[r2SCAN+rVV10] CdMg3Te4 (P-43m), vanadium substituting for magnesium, atomically ordered alloy: d_min(V–Te), q = +1 = 2.68 Å, displacement of V from the lattice site in charge state +1 = 0.01 Å, d_min(V–Te), q = 0 = 2.75 Å, displacement of V from the lattice site in charge state 0 = 0.17 Å